Calculated properties

| formula | system | theory | remark | result |
|---|---|---|---|---|
| reaction Ti(N(CH3)2)2Cl2* → Ti(N(CH3)2)2Cl* + Cl* on Al-terminated Al3Ti(110) precovered with 5.0 C2H5 per nm² | 1.4 nm² cell | r2SCAN+rVV10//rev-vdW-DF2 | the same calculation in rev-vdW-DF2 missed its lab check on clean surfaces' barriers; only an estimate, as no saddle converged | activation energy (E_a) relative to the adsorbed reactant state 0.72 eV; TS energy vs. gas-phase reactant 0.17 eV |
| clean Si(111)(2×2), adatom–rest-atom model | surface Si atom (bonded to 3 Si, and to C of the adsorbate; 0.2 Å above the adsorbate-free surface's top heavy atom) beside reacted GaMe3 (split into C2H6Ga (on Si) and CH3 (on Si)), coverage 0.65 per nm² | HSE06 ΔSCF on r2SCAN+rVV10 geometries | its lab check passed, but had no case like this; the real surface's full reconstruction is left out; other products may be lower | Si 2p3/2 core ionization energy (relative to the vacuum level of the surface with no adsorbate, calibrated using one experimental peak) 104.65 eV; Si 2p3/2 chemical shift referenced to the substrate's own Si 2p3/2 line 0.55 eV |